Simulation summary

1. SnC (C2/m): PET-OMAD-S (machine-learned potential) volume 16.6 A^3/atom
2. monoclinic CdZn3S2Se2 (Cm): PBEsol calculated largest energy gap near the Fermi level 1.242 eV, calculated HOMO-LUMO energy gap ΔE_HL 1.242 eV
3. monoclinic Ba4SrAu intermetallic (P2_1/m), (010) surface, film thickness 12.5 Å: PBEsol work function 2.34 eV
4. hexagonal Cu7Zn2 intermetallic (P-62m), neutral zinc antisite on the copper site (13-fold site), supercell size: 27 atoms: PBEsol DOS near E_F (about ±0.4 eV) 0.291 states/eV per atom